DFT results

crystal; symmetry; functional; remark; Ba₂As–Ba₂Sb mixing energy (I4/mmm endmembers as reference) [meV atom⁻¹]
ordered Ba₂Sb₀.₅As₀.₅; Cmcm, #63; WC; doubtful: it includes the strain energy of another functional's geometry; 15.12